Simulation summary

MACE-MPA-0 (machine-learned potential) gives substitutional As on the O site (As(O)) (site 1 of 4) in Ba2MgO3 (space group C2/c) (1 of 12 replaced) a ΔE_sub of 5.43 eV.
r²SCAN predicts that substitutional Ti on the Al site (Ti(Al)) (site 3 of 3) in MoAl5 (space group P6322) (1 of 30 replaced) has a ΔE_sub of -0.05 eV.
TM predicts that substitutional F on the S site (F(S)) in rock-salt ScS (1 of 16 replaced) (remark: doubtful: it includes the strain energy of another functional's geometry) has a ΔE_sub of -0.39 eV.
r²SCAN predicts that Bi substituting for Sb in Ba2Mg4Sn3Sb (space group P-4m2) (1 in 4) has a ΔE_sub of 0.24 eV.
OFR2 predicts that substitutional Sn on the Zr site (Sn(Zr)) in 1T-ZrTe2 (space group P-3m1) (1 of 9 replaced) (remark: doubtful: it includes the strain energy of another functional's geometry) has a ΔE_sub of 3.04 eV.
r²SCAN predicts that substitutional Cu on the Ni site (Cu(Ni)) in gamma-Ni2SiO4 (1 of 8 replaced) has a ΔE_sub of 1.45 eV.
GAM predicts that substitutional Mg on the Ga site (Mg(Ga)) (next to 1 In and 3 Se) in InGaSe2 (space group P-6m2) (1 of 12 replaced) (remark: doubtful: it includes the strain energy of another functional's geometry) has a ΔE_sub of 0.43 eV.
r²SCAN+D3(BJ)-ATM predicts that substitutional Y on the Ba site (Y(Ba)) in BaZrAs2O8 (space group C2/m) (1 of 4 replaced) (remark: doubtful: it includes the strain energy of another functional's geometry) has a ΔE_sub of 1.75 eV.
r²SCAN gives substitutional Na on the Pb site (Na(Pb)) (next to 4 Se and 2 Te) in Pb3SnSe3Te (space group Amm2) (1 of 12 replaced) a ΔE_sub of -0.77 eV.
PET-OMat-S (machine-learned potential) predicts that substitutional Zn on the Si site (Zn(Si)) (next to 3 Co, 5 Sc and 1 Si) in Sc3Co2Si3 (space group Cmcm) (1 of 18 replaced) has a ΔE_sub of 1.47 eV.
r²SCAN predicts that substitutional Na on the Cd site (Na(Cd)) in CdIn2O4 (space group I41/amd) (1 of 4 replaced) has a ΔE_sub of 1.32 eV.
vdW-DF-cx predicts that Sb substituting for Si in TiTa2Si2 (space group P4/mbm) (1 in 12) (remark: doubtful: it includes the strain energy of another functional's geometry) has a ΔE_sub of 2.89 eV.
MACE-MPA-0 (machine-learned potential) gives substitutional Ni on the Pt site (Ni(Pt)) in LaPt4Zn (space group F-43m) (1 of 16 replaced) a ΔE_sub of 0.26 eV.
optB86b-vdW gives substitutional Cd on the Mg site (Cd(Mg)) in MgWPt2 (space group P4/mmm) (1 of 8 replaced) (remark: doubtful: it includes the strain energy of another functional's geometry) a ΔE_sub of 0.77 eV.
GGA-PBEsol gives substitutional S on the N site (S(N)) in Zr4RuN2 (space group Cmcm) (1 of 8 replaced) (remark: doubtful: it relaxed to a cell whose proportions differ from the given one's by over 8%) a ΔE_sub of 0.94 eV.
HSE06 gives substitutional Si on the Ga site (Si(Ga)) in Ni3Ga2Al (space group P-3m1) (1 of 12 replaced) a ΔE_sub of -0.24 eV.
GGA-PBEsol predicts that substitutional vanadium on the Mo site in NbMo2Si6 (space group C222) (1 of 8 replaced) has a ΔE_sub of -0.01 eV.
PET-OMat-S (machine-learned potential) gives substitutional Br on the Se site (Br(Se)) in CsCo2Se2 (space group I4/mmm) (1 of 10 replaced) a ΔE_sub of 0.85 eV.
r²SCAN predicts that P substituting for N (site 1 of 3) in Mg2LaTaN4 (space group Pmn21) (1 in 16) has a ΔE_sub of 1.26 eV.
GGA-PBEsol predicts that substitutional Cr on the Ta site (Cr(Ta)) in rock-salt TaC (space group Fm-3m) (1 of 16 replaced) has a ΔE_sub of 1.99 eV.
LDA gives substitutional Si on the Ge site (Si(Ge)) in Sc8Ge3BiTe4 (space group R-3m) (1 of 6 replaced) (remark: doubtful: it includes the strain energy of another functional's geometry) a ΔE_sub of 0.36 eV.
r²SCAN+SOC gives substitutional As on the P site (As(P)) in Ba2ScP2 (space group C2/c) (1 of 12 replaced) (remark: doubtful: it includes the strain energy of another functional's geometry) a ΔE_sub of -0.07 eV.
GGA-PBEsol predicts that substitutional As on the Ge site (As(Ge)) (site 4 of 4) in Si5CGe4 (space group P1) (1 of 12 replaced) has a ΔE_sub of 0.42 eV.
r²SCAN+D3(BJ) gives substitutional Se on the I site (Se(I)) (site 2 of 3) in Ta3TeI7 (space group P63mc) (1 of 28 replaced) a ΔE_sub of -0.02 eV.